First-principles data

rev-vdW-DF2 predicts that the band of the rock of CH3 bonded to Si (the 2nd highest in wavenumber of 3 such; one mode per cell) at the reacting site after the step O-H* + SiMe3Cl → O-SiMe2Cl* + CH4 on amorphous SiO2 surface carrying 4.1 × 10¹⁴ OH/cm² (1.5 nm² cell) (remark: not checked against measurements; one small patch, and a learned potential made the glass; the product may have lower forms) has an infrared band strength per cell for out-of-plane polarisation of 0.1 km/mol.
PBEsol predicts that the band of the umbrella of SiH3 bonded to Si (mixed with the umbrella of SiH3 bonded to Ge; one mode per cell) at the reacting site after the step Si2H6(g) → SiH3* + SiH3* (at neighbouring atoms of two dimers in one row (bare Si and bare Ge)) on (001) face of silicon (2×1 structure, rest of the surface covered with H) (2.4 nm² cell) (remark: not checked against measurements; the product may have lower forms; rough, from few k-points) has an I_IR per cell (in-plane, x + y) of 250 km/mol.
PBEsol gives the band of the rock of NH2 bonded to Si (2 modes per cell) at the reacting site before the step N-H* + SiMe2(NMe2)2 → N-SiMe(NMe2)2* + CH4 on β-phase Si3N4 (0001) surface with areal densities of 6.0 NH2/nm² and 6.0 NH/nm² (1.5 nm² cell) (remark: not checked against measurements; less sure, as it couples to atoms that were held; rough, from few k-points) an I_IR per cell (in-plane, x + y) of 290 km/mol.